Computed values

formula & theory & remark & bond dissociation energy at 0 K [eV] \\
\hline
the gas-phase dissociation RuH(CO)3 → RuH(CO)2 + CO & PBE0-D3(BJ)//ωB97X-D3(BJ) & not checked against measurements & 1.72 \\